First-principles data

| formula | symmetry | case | theory | remark | result |
|---|---|---|---|---|---|
| Pb2UTeO8 | P21/c | (100) surface, ending in half a plane of Pb over 2 O | r2SCAN | - | γ<sub>surf</sub> 0.4 J/m^2 |
| D03 Co<sub>3</sub>Fe(111) surface | - | outermost layer Fe, subsurface Co | r2SCAN | - | work function φ 4.0 eV |
| In<sub>2</sub>ZnCu<sub>2</sub>S<sub>5</sub> | Cm | Sn<sub>In</sub> center, Wyckoff position 2a at (0.6, 0, 0.6), chemical potentials most favourable to the defect | r2SCAN with HSE06 band edges | - | formation energy for E<sub>F</sub> in the middle of the band gap 0.33 eV |
| copper germanium sulfide | Imm2 | copper vacancy (Va<sub>Cu</sub>) diffusion, path: the easiest | r2SCAN on a learned potential's paths | - | migration barrier 0.82 eV |
| Fe2AlO4 spinel | Fd-3m | (100) surface, ending in half a plane of Fe2O4 over Al | r2SCAN | - | γ<sub>surf</sub> 1.5 J/m^2 |
| PtFeTi<sub>2</sub>Sb<sub>2</sub> | I-42d | C<sub>Sb</sub> center, at the chemical potential limit most favorable to the defect | r2SCAN with HSE06 band edges | further charges may be stable | charge-state +2 formation energy (E<sub>F</sub> at the VB maximum) 3.92 eV; charge-state +1 formation energy (E<sub>F</sub> at the VB maximum) 4.39 eV; charge-state -1 formation energy (E<sub>F</sub> at the VB maximum) 5.78 eV |
| AlMnSi | I4mm | H<sub>i</sub> center, at the chemical potential limit most favorable to the defect | r2SCAN with HSE06 band edges | - | charge-state +1 formation energy (E<sub>F</sub> at the VB maximum) 0.42 eV; charge-state 0 formation energy (E<sub>F</sub> at the VB maximum) 1.86 eV |
| Cu<sub>7</sub>Si(111) surface | Fm-3m | outermost layer Cu<sub>3</sub>Si, subsurface 4 Cu | r2SCAN | - | work function φ 4.9 eV |